Calculated properties

With GGA-PBEsol, we obtain for WAs4 (C2/c, monoclinic) a bulk elastic modulus of 107 GPa.
Calculations on Mn6NiAl (Pm-3, cubic) with MS-PBEl (remark: doubtful: it includes the strain energy of another functional's geometry) yield a ΔE_f of 0.20 eV per atom.